{"formula": "orthorhombic Ag1 Hf1 Sc1", "sg": "Cmcm", "xc": "r²SCAN", "electrons per atom (filled shells, Sc 3d)": 1.8, "band centre from the Fermi level (filled shells, Sc 3d) [eV]": -1.46, "electrons per atom (filled shells, Hf 5d)": 3.2, "band centre from the Fermi level (filled shells, Hf 5d) [eV]": -1.46, "electrons per atom (filled shells, Ag 4d)": 9.7, "band centre from the Fermi level (filled shells, Ag 4d) [eV]": -5.28}
{"formula": "monoclinic Cl12 K1 Mn5", "sg": "P21/m", "xc": "r²SCAN+U+rVV10", "electrons per atom (filled shells, K 3p)": 6.0, "band centre from the Fermi level (filled shells, K 3p) [eV]": -11.94, "electrons per atom (filled shells, Mn 3d)": 5.2, "band centre from the Fermi level (filled shells, Mn 3d) [eV]": -3.37, "electrons per atom (filled shells, Cl 3p)": 5.6, "band centre from the Fermi level (filled shells, Cl 3p) [eV]": -2.73}